Simulation summary

| compound | symmetry | case | method | remark | result |
|---|---|---|---|---|---|
| ordered Ta0.1Nb0.9 | P4/mmm | (101) face, 12.8 Å thick film | AM05 | - | density of states within about 0.2 eV of the Fermi energy 1.159 states/eV per atom |
| Hf4CuSi | P4/mcc | - | SCAN+rVV10 | - | density of states within about 0.4 eV of the Fermi energy 0.925 states/eV per atom |
| Sc2InN3 | C2/c | (010) face, 14.4 Å thick film | r2SCAN meta-GGA | - | valence band maximum below the vacuum level 4.30 eV |
| KRuO3 | R-3m | (10-11) face, 8.9 Å thick film | GGA-PBEsol | - | WF 3.21 eV |
| Si7C2Ge5 | C2 | neutral C vacancy, 56-atom cell, from the pure elements | DFT-LDA | doubtful: it includes the strain energy of another functional's geometry | energy of formation 1.73 eV |
| Sc2TiO5 | Cmc2_1 | scandium-site manganese (MnSc) (site 1 of 2), substituted fraction x = 1/12 | HSE06 hybrid DFT | - | calculated largest gap near E_F 3.359 eV; calculated E_gap (HOMO-LUMO) 3.359 eV; net μ_spin per cell 4 Bohr magnetons; largest on-site spin moment 3.479 Bohr magnetons |
| Ba3TaSn2O9 | P4/mmm | oxygen-site nitrogen (NO) (site 4 of 4), substituted fraction x = 1/18 | r2SCAN meta-GGA | - | unit cell dimension a 4.128 Å; c lattice constant 12.52 Å; average distance from the dopant site to its 2 nearest neighbors 2.013 Å; volume change per atom -0.978 % |
| IrInO4 | P2/c | (001) face, 7.9 Å thick film | GGA-PBEsol | - | E_surf 1.37 J/m2 |
| WMo2Ru5 | Fmm2 | neutral tungsten-on-ruthenium antisite (WRu) (site 1 of 3), supercell size: 32 atoms | r2SCAN meta-GGA | - | average nearest-neighbor outward relaxation at the defect site 0.027 Å; greatest distance moved by any host atom 0.067 Å |
| SrCr2As2 | I4/mmm | neutral interstitial chromium (Cr_{i}), supercell size: 25 atoms | r2SCAN meta-GGA | not the ground state; doubtful | density of states within about 0.4 eV of the Fermi energy 0.582 states/eV per atom; spin polarization P close to the Fermi level -1.21 %; net μ_spin per cell 26.61 Bohr magnetons; largest on-site spin moment 2.920 Bohr magnetons |
| Nb2CrRu | P4/mmm | - | MACE-MPA-0 (machine-learned potential) | - | lowest zone-center optical phonon frequency (negative if imaginary) 120.3 cm-1 |
| Ta4FePt | P4/mcc | (101) face, 3.9 Å thick film | HSE06 hybrid DFT | - | calculated VBM–CBM gap 0.00 eV |